Q: What does rev-vdW-DF2 give for the band of the Si-H stretch of SiH bonded to Ge and two Si (one mode per cell) at the reacting site after the step Si2H6(g) → Si2H5* + H* (at two bonded surface atoms (bare Ge and bare Ge)) on Si(110) covered with hydrogen except at the reacting site (lateral cell size 1.3 nm²) (remark: the product may have lower forms)?
A: The average length of the stretching bonds is 1.508 Å.